Calculated properties

formula  symmetry  system  theory  energy of substitution [eV]
Zr3Si3N8  R3, No. 146  point defect C_N (next to 3 Zr), 1 out of 16  GGA-PBEsol  4.38